Computed values

| Crystal | Symmetry | Theory | Remark | Energy of mixing from FeCoNi and PdCoNi in the P3m1 structure [meV/atom] |
|---|---|---|---|---|
| trigonal Co3FeNi3Pd2 | P31m | PBE | doubtful: it includes the strain energy of another functional's geometry | -21.45 |